{"compound": "gas-phase electron-impact dissociative ionization e + SeHBr → SeBr⁺ + H + 2e", "method": "PBE0-D3(BJ)//ωB97X-D3(BJ)", "remark": "not checked against measurements", "thermochemical threshold energy at 0 K [eV]": 11.95}
{"compound": "reaction Al(SiH3)Cl2(g) + e⁻ → AlCl2(g) + SiH3⁺(g) + 2e⁻", "method": "B2GP-PLYP-D3(BJ)//ωB97X-D3(BJ)", "remark": "not checked against measurements", "thermochemical threshold energy at 0 K [eV]": 10.99}
{"compound": "loss of F⁻ from WF4(NH2) on gas-phase electron attachment to leave neutral WF3(NH2)", "method": "B2GP-PLYP-D3(BJ)//ωB97X-D3(BJ)", "remark": "not checked against measurements", "thermochemical threshold energy at 0 K [eV]": 1.94}
{"compound": "gas-phase dissociative electron attachment e⁻ + GaMe2 → GaMe + CH3⁻", "method": "ωB97M-V//ωB97X-D3(BJ)", "remark": "not checked against measurements", "thermochemical threshold energy at 0 K [eV]": 1.31}
{"compound": "gas-phase dissociative ionization e⁻ + SbH2(NMe2) → SbH2 + NMe2⁺ + 2 e⁻", "method": "CCSD(T)//ωB97X-D3(BJ)", "remark": "not checked against measurements; a ground state's spin is unsure; the ion is taken intact, though it has a lower isomer", "thermochemical threshold energy at 0 K [eV]": 11.02}
{"compound": "electron-impact fragmentation of NbFCl4 gas into the cation NbFCl3⁺ and the atomic anion Cl⁻", "method": "ωB97M-V//ωB97X-D3(BJ)", "remark": "not checked against measurements", "thermochemical threshold energy at 0 K [eV]": 7.36}
{"compound": "reaction CrO3(g) + e⁻ → CrO2⁻(g) + O(g)", "method": "ωB97M-V//ωB97X-D3(BJ)", "remark": "not checked against measurements; unsure, as CCSD(T) disagrees; the double hybrid and the other functionals disagree", "thermochemical threshold energy at 0 K [eV]": 1.41}
{"compound": "gas-phase dissociative electron attachment e⁻ + SeCl(NEtMe) → Se(NEtMe)⁻ + Cl", "method": "ωB97M-V//ωB97X-D3(BJ)", "remark": "not checked against measurements", "thermochemical threshold energy at 0 K [eV]": 1.11}
{"compound": "reaction SiH(OH)(g) + e⁻ → SiH⁺(g) + OH(g) + 2e⁻", "method": "ωB97M-V//ωB97X-D3(BJ)", "remark": "not checked against measurements", "thermochemical threshold energy at 0 K [eV]": 12.90}
{"compound": "dissociative ionization channel e⁻ + GaH3(AsH3)(g) → GaH3⁺(g, loosely bound fragments) + AsH3(g) + 2 e⁻", "method": "CCSD(T)//ωB97X-D3(BJ)", "remark": "not checked against measurements", "thermochemical threshold energy at 0 K [eV]": 10.64}
{"compound": "electron-impact fragmentation of SF3Cl gas into the cation SF2Cl⁺ and the atomic anion F⁻", "method": "r2SCAN-D4//ωB97X-D3(BJ)", "remark": "not checked against measurements", "thermochemical threshold energy at 0 K [eV]": 8.69}
{"compound": "gas-phase electron-impact dissociative ionization e + S(O)H2 → S(O)H⁺ + H + 2e", "method": "r2SCAN-D4//ωB97X-D3(BJ)", "remark": "not checked against measurements", "thermochemical threshold energy at 0 K [eV]": 12.55}
{"compound": "gas-phase ion-pair formation e⁻ + SiF3(acac) → SiF2(acac)⁺ + F⁻ + e⁻", "system": "acac: acetylacetonato", "method": "r2SCAN-D4//ωB97X-D3(BJ)", "remark": "not checked against measurements", "thermochemical threshold energy at 0 K [eV]": 8.01}
{"compound": "gas-phase dissociative ionization e⁻ + MoO(Me-amd)2 → Mo(Me-amd)2 + O⁺ + 2 e⁻", "system": "Me-amd: N,N'-dimethylacetamidinato", "method": "PBE0-D3(BJ)//ωB97X-D3(BJ)", "remark": "not checked against measurements", "thermochemical threshold energy at 0 K [eV]": 20.56}
{"compound": "gas-phase ion-pair formation e⁻ + Si(OEt)3 → Si(OEt)2⁻ + OEt⁺ (rearranged) + e⁻", "method": "B2GP-PLYP-D3(BJ)//ωB97X-D3(BJ)", "remark": "not checked against measurements", "thermochemical threshold energy at 0 K [eV]": 9.41}
{"compound": "dissociative electron attachment to gas-phase Sc(OH)2 producing Sc(OH)⁻ and OH", "method": "ωB97M-V//ωB97X-D3(BJ)", "remark": "not checked against measurements", "thermochemical threshold energy at 0 K [eV]": 4.57}
{"compound": "the gas-phase ion-pair formation e⁻ + RuFCl2 → RuCl2⁺ + F⁻ + e⁻", "method": "CCSD(T)//ωB97X-D3(BJ)", "remark": "not checked against measurements", "thermochemical threshold energy at 0 K [eV]": 9.70}
{"compound": "gas-phase dissociative ionization e⁻ + AlMe3(AsH3) → AlMe2(AsH3) + CH3⁺ + 2 e⁻", "method": "B2GP-PLYP-D3(BJ)//ωB97X-D3(BJ)", "remark": "not checked against measurements", "thermochemical threshold energy at 0 K [eV]": 13.28}
{"compound": "gas-phase dipolar dissociation e⁻ + ScCl3(AsH3) → ScCl3⁻ + AsH3⁺ + e⁻", "method": "PBE0-D3(BJ)//ωB97X-D3(BJ)", "remark": "not checked against measurements", "thermochemical threshold energy at 0 K [eV]": 8.66}
{"compound": "gas-phase ion-pair formation e⁻ + Ru(acac)(CO) → Ru(CO)⁺ + acac⁻ + e⁻", "system": "acac: acetylacetonato", "method": "PBE0-D3(BJ)//ωB97X-D3(BJ)", "remark": "not checked against measurements", "thermochemical threshold energy at 0 K [eV]": 8.66}
{"compound": "gas-phase dissociative ionization e⁻ + tBuSH → (CH3)2CSH⁺ + CH3 + 2 e⁻", "system": "parent molecule: tert-butanethiol", "method": "r2SCAN-D4//ωB97X-D3(BJ)", "remark": "not checked against measurements", "thermochemical threshold energy at 0 K [eV]": 9.58}
{"compound": "reaction NbFCl2(g) + e⁻ → NbCl2⁻(g) + F(g)", "method": "B2GP-PLYP-D3(BJ)//ωB97X-D3(BJ)", "remark": "not checked against measurements; a ground state's spin is unsure", "thermochemical threshold energy at 0 K [eV]": 4.51}
{"compound": "gas-phase dissociative electron attachment e⁻ + CF3C≡CH → CF2CCH + F⁻", "system": "parent molecule: 3,3,3-trifluoropropyne", "method": "CCSD(T)//ωB97X-D3(BJ)", "remark": "not checked against measurements", "thermochemical threshold energy at 0 K [eV]": 1.70}
{"compound": "the gas-phase dissociative electron attachment e⁻ + Zn(tBu) → Zn + tBu⁻", "method": "CCSD(T)//ωB97X-D3(BJ)", "remark": "not checked against measurements", "thermochemical threshold energy at 0 K [eV]": 0.45}
{"compound": "gas-phase dissociative ionization e⁻ + EtNH2 → NH2CH2CH2⁺ (rearranged) + H + 2 e⁻", "system": "parent molecule: ethylamine", "method": "CCSD(T)//ωB97X-D3(BJ)", "thermochemical threshold energy at 0 K [eV]": 9.57}
{"compound": "the gas-phase ion-pair formation e⁻ + OsOF → OsO⁺ + F⁻ + e⁻", "method": "r2SCAN-D4//ωB97X-D3(BJ)", "remark": "not checked against measurements; a ground state's spin is unsure", "thermochemical threshold energy at 0 K [eV]": 10.75}
{"compound": "production of OH⁻ plus TiCl3 by dissociative attachment of a free electron to vapor-phase TiCl3(OH)", "method": "ωB97M-V//ωB97X-D3(BJ)", "remark": "not checked against measurements", "thermochemical threshold energy at 0 K [eV]": 2.48}
{"compound": "the gas-phase dissociative electron attachment e⁻ + AsCl → As⁻ + Cl", "method": "CCSD(T)//ωB97X-D3(BJ)", "remark": "not checked against measurements", "thermochemical threshold energy at 0 K [eV]": 2.26}
{"compound": "loss of O⁻ from CoO2 on gas-phase electron attachment to leave neutral CoO", "method": "B2GP-PLYP-D3(BJ)//ωB97X-D3(BJ)", "remark": "not checked against measurements; a ground state's spin is unsure; spin-contaminated", "thermochemical threshold energy at 0 K [eV]": 2.59}
{"compound": "reaction MoSF2(g) + e⁻ → MoSF⁻(g) + F(g)", "method": "PBE0-D3(BJ)//ωB97X-D3(BJ)", "remark": "not checked against measurements; a ground state's spin is unsure", "thermochemical threshold energy at 0 K [eV]": 3.50}
{"compound": "gas-phase ion-pair formation e⁻ + HfCpMe2 → HfMe2⁺ + Cp⁻ + e⁻", "method": "CCSD(T)//ωB97X-D3(BJ)", "remark": "not checked against measurements", "thermochemical threshold energy at 0 K [eV]": 9.16}
{"compound": "the gas-phase dissociative electron attachment e⁻ + P(CF3)3 → P(CF3)2 + CF3⁻", "method": "ωB97M-V//ωB97X-D3(BJ)", "remark": "not checked against measurements", "thermochemical threshold energy at 0 K [eV]": 1.21}